Simulation summary

PBEsol predicts that cubic Cd$_{2}$KCsCl$_{6}$ (Fm$\bar{3}$m) has a Hill shear modulus of 15.25 GPa, a Young's modulus (Voigt–Reuss–Hill average) of 40.07 GPa, a max. Γ phonon freq. (computed cell) of 297.9 cm-1, a Poisson's ratio ν$_{H}$ in the Hill approximation of 0.314, a longitudinal sound speed in the polycrystalline material of 3.932 km/s and a transverse sound velocity v$_{t}$ of the polycrystalline aggregate of 2.049 km/s.